DFT results

[optB88-vdW//r2SCAN+rVV10] bare Ru(0001) slab, reaction [C2H5O]* + Ru(EtCp)2 → EtCp* + [C2H5O]Ru(EtCp) (Ru(EtCp)2 = bis(ethylcyclopentadienyl)ruthenium) at a full inhibitor layer of ethanol (bound by EtOH → C2H5O* + ½ H2; 5.7 per nm²), less one molecule per cell,, supercell area of 1.57 nm² (remark: not checked against measurements; the separated products may be too high): reaction energy to the fully separated products, referenced to the separated reactants = 1.68 eV
[ωB97M-V//ωB97X-D3(BJ)] OsBr2⁻(g) → OsBr⁻(g) + Br(g) (remark: not checked against measurements; includes a large, rough spin-orbit shift): dissociation energy at 0 K = 4.57 eV